Mo(110) (clean surface), reaction C5HF6O2* + H2 → Hhfac + H* at a full inhibitor layer of hexafluoroacetylacetone (enol) (bound by Hhfac → C5HO2F6* + ½ H2; 2.6 per nm²), 10 Pa gas pressure, 1.54 nm² cell
functional: transition-state theory on r²SCAN+rVV10
remark: this method missed its lab check on layers' densities and losses
log10 of the rate constant of desorption of the gaseous product in s⁻¹ (250 °C): -10.1
log10 of the reaction probability per collision (250 °C): -25.7

wurtzite GaN co-doped with Ca (12.5% of cation sites) and Si (12.5% of cation sites), relaxed lattice parameters and positions (zero stress), one Ga₃₆Ca₆Si₆N₄₈ SQS, no configurational averaging
functional: r²SCAN+rVV10
mean Born effective charge of Ga (perpendicular to c): 2.67 e
mean Born effective charge of Ga (along c): 2.78 e
mean Born effective charge of Si (perpendicular to c): 3.17 e
mean Born effective charge of Si (along c): 3.20 e
mean Born effective charge of Ca (perpendicular to c): 2.18 e
mean Born effective charge of Ca (along c): 2.20 e

Ca-substituted polar orthorhombic Hf₀.₅Zr₀.₅O₂ with Ca on 6.25% of cation sites and 3.12% of the O sites vacant to compensate it, σ = 0, one Hf₁₅Zr₁₅Ca₂O₆₂ SQS supercell, coherent polarization reversal with polar/spacer layer exchange
functional: LDA
remark: the same calculation in r2SCAN+rVV10 missed its lab check; real films switch at far lower fields
intrinsic coercive field from the path's steepest slope (forward): 9.5 MV/cm
intrinsic coercive field from the path's steepest slope (backward): 2.6 MV/cm

parallel bilayer of GaSe-type AlS on H-MoTe2 midway between AbA BccB and AbA CaaC stacking, site letters run upward, cations lowercase and anions uppercase, layers constrained to equal in-plane lattice constants
functional: rev-vdW-DF2 in Quantum ESPRESSO on VASP's geometries
remark: not checked against measurements; sensitive to the choice of valence shells
energy relative to AbA BccB stacking: 17.36 meV per unit cell

adsorbed CH₃CH on the Si-terminated (011) facet of PtSi (axes chosen so that b < a < c)
functional: rev-vdW-DF2
net Bader charge on the adsorbate: -0.72 e
work function change on adsorption (one adsorbate per 1.58 nm²): -0.22 eV
highest harmonic wavenumber of the adsorbate: 3009 cm-1

gas-phase protolysis Pt(MeCp)(CH3)3 + CH3OH → Pt(CH3O)(MeCp)(CH3)2 + CH4
functional: ωB97X-D3(BJ)
Pt-C distance (reacting bond in the first reactant): 2.05 Å
Pt-C Mayer bond order (reacting bond in the first reactant): 0.95
Hirshfeld charge on the Pt in the first reactant: 0.49 e
H-O distance (reacting bond in the second reactant): 0.96 Å
H-O Mayer bond order (reacting bond in the second reactant): 0.98

the aqueous equilibrium [Pt(NH3)3(H2O)]²⁺ + NH3 ⇌ [Pt(NH3)4]²⁺ + H2O
functional: ωB97M-V/SMD//B3LYP-D4 with 12 explicit outer waters
remark: this method missed its lab check; the method's mean absolute error on like measurements is 1.8 log units
log10 of the binding constant at 25 °C: 10.1
standard Gibbs energy of reaction at 25 °C: -57.9 kJ/mol

NH₂/NH-terminated amorphous Si₃N₄ (4.3 NH₂/nm², 4.3 NH/nm²), reaction NH2* + Si(OH)(OtBu)3 → C12H27O4Si* + NH3 (Si(OH)(OtBu)3 = tris(tert-butoxy)(hydroxy)silane), A = 1.16 nm² per cell
functional: r²SCAN+rVV10
remark: this method missed its lab check on barriers; a lower path may exist; crowded by its periodic images; its edge-sharing tetrahedra may be unusually reactive; one patch of a glass that a learned potential made; the slab has a lower form
activation barrier (from the adsorbed state): 1.16 eV
transition-state energy (relative to the separated reactants): -0.28 eV

gaseous CuCl(thf), name: chloro(tetrahydrofuran)copper
functional: PBE0-D3(BJ)//ωB97X-D3(BJ)
remark: not checked against measurements; the double hybrid and the other functionals disagree
vertical ionization energy: 8.49 eV
adiabatic ionization energy: 8.26 eV

Ge substituting for one Rh atom 4.5 Å beneath the stepped Rh(211) surface
functional: rev-vdW-DF2
height of Ge above the clean surface's top atoms: -4.56 Å
displacement of Ge from the lattice site: 0.01 Å
distance from Ge to the nearest Rh: 2.67 Å
Bader charge of Ge: 0.48 e
largest displacement of a host atom: 0.03 Å

gaseous ReO2Br⁺, doublet, cation of: bromodioxorhenium
functional: ωB97X-D3(BJ)
harmonic wavenumber (mode 1 of 6 in ascending order): 140 cm-1
harmonic wavenumber (mode 2 of 6 in ascending order): 172 cm-1
harmonic wavenumber (mode 3 of 6 in ascending order): 310 cm-1
harmonic wavenumber (mode 4 of 6 in ascending order): 392 cm-1
harmonic wavenumber (mode 5 of 6 in ascending order): 1088 cm-1
harmonic wavenumber (mode 6 of 6 in ascending order): 1144 cm-1

one Bi atom dissolved in the fluorosilicate dielectric (SiOF) with 7% F, total cell charge 0, mean over cells of the lowest-energy site
functional: HSE06 on r²SCAN geometries
remark: not checked against measurements; the glass is a bond-switching model
solution energy (against a free Bi atom): 0.47 eV

a free-standing (111) film of 8 cation layers cut from polar orthorhombic (Pca21) ZrO2, polar axis c, with 4 H2O taken up on each face and 1 × (H⁺ taken off on the positive face and H⁺ added on the negative face) per 46 Å² cell
functional: r²SCAN+rVV10
remark: not checked against measurements
mean bond length of O bound to 3 cations (at the polarization's positive face): 2.14 Å
mean Bader charge of O bound to 3 cations (at the polarization's positive face): -1.31 e
mean bond length of O bound to 4 cations (at the polarization's positive face): 2.20 Å
mean Bader charge of O bound to 4 cations (at the polarization's positive face): -1.34 e
mean bond length of OH bound to 1 cation (at the polarization's positive face): 2.12 Å
mean Bader charge of OH bound to 1 cation (at the polarization's positive face): -0.70 e

an adlayer of EtCp on Al/Ir-terminated IrAl(110), 1.02 nm² cell
functional: optB88-vdW//rev-vdW-DF2
remark: not checked against measurements; a forced packing, past saturation
mean formation energy per adsorbate (4.9 per nm², against CH4(g) and H2(g)): 6.83 eV

germanium-I, fluorine interstitial, -1 charge state, 1 × 10²⁰ defects per cm³, at 300 K within the relaxation time approximation, excluding scattering by free carriers
functional: PBEsol (partly with r²SCAN force constants) + T-matrix and Boltzmann transport
remark: the same calculation in r2SCAN missed its lab check on dopants that give free carriers; the host's gap nearly or wholly closes in this functional
phonon frequency (below which 50% of the heat is carried): 1.1 THz
phonon mean free path (below which 50% of the heat is carried): 690 nm

Cl⁻ + Zn(OH)⁺ ion-pair channel of gas-phase ZnCl(OH) under electron impact
functional: B2GP-PLYP-D3(BJ)//ωB97X-D3(BJ)
remark: not checked against measurements
thermochemical threshold energy at 0 K: 9.55 eV